crystal	symmetry	case	method	remark	result
Cu4OS	P-43m	-	PBE+U	-	m$_{h}$* (harmonic average over directions) 0.508 mₑ
W2S3Se	Cm	sheet, 2 layers	PBE+D3(BJ)	-	m$_{h}$* (harmonic average over directions) 1.025 mₑ
Ga$_{4}$LuIn$_{3}$O$_{12}$	R3, #146	-	GGA-PBEsol	-	m$_{h}$* (harmonic average over directions) 2.886 mₑ
HfMoFe2Sb2	R3m	-	RPBE+U	doubtful	m$_{h}$* (harmonic average over directions) 1.642 mₑ
ordered W$_{0.5}$Mo$_{0.5}$Se$_{2}$	C2/m, #12	2D form, 1L nanosheet	r2SCAN+D3(BJ)	-	m$_{h}$* (harmonic average over directions) 0.507 mₑ
ordered ZrS$_{0.5}$Se$_{1.5}$	Cm, #8	-	r2SCAN+D3(BJ)	-	m$_{h}$* (harmonic average over directions) 0.391 mₑ
TiSn$_{3}$Si$_{4}$S$_{16}$	I-4m2, #119	-	PBE+D3(BJ)	-	m$_{h}$* (harmonic average over directions) 1.071 mₑ; highest Γ-point phonon frequency of the simulation cell 586.7 1/cm
aluminum chloride	C2/m, #12	2D form, 3 layers thick	r2SCAN+D4	-	m$_{h}$* (harmonic average over directions) 1.829 mₑ
BiSbS$_{2}$Te	Cm, #8	-	PBE+D3(BJ)	doubtful	m$_{h}$* (harmonic average over directions) 0.427 mₑ
ordered W$_{0.5}$Mo$_{0.5}$SSe	Cm, #8	2D form, 2 layers thick	r²SCAN	-	m$_{h}$* (harmonic average over directions) 1.058 mₑ
CsKAgInCl$_{6}$	F-43m, #216	-	GGA-PBE	doubtful	m$_{h}$* (harmonic average over directions) 0.621 mₑ
GaSc3B2N6	Cm	-	GGA-PBE	-	m$_{h}$* (harmonic average over directions) 1.291 mₑ; highest Γ-point phonon frequency of the simulation cell 1025 1/cm
K2AlBZrO6	R3m	-	GGA-PBE	doubtful	m$_{h}$* (harmonic average over directions) 1.831 mₑ
rock-salt MgS	Fm-3m	-	r²SCAN	-	m$_{h}$* (harmonic average over directions) 0.527 mₑ; highest Γ-point phonon frequency of the simulation cell 309.5 1/cm
YScTa$_{2}$O$_{8}$	P2, #3	-	GGA-PBEsol	doubtful	m$_{h}$* (harmonic average over directions) 2.872 mₑ
Mg5Zn2Se7	Immm	-	r²SCAN	doubtful	m$_{h}$* (harmonic average over directions) 0.529 mₑ